DFT results

At the TM level, a Po atom occupying a Te lattice site (Po_{Te}) in AuCuTeSe₃ (space group P2₁/m) (1 in 8) (remark: doubtful: it includes the strain energy of another functional's geometry) shows a substitution energy E_sub of 0.25 eV.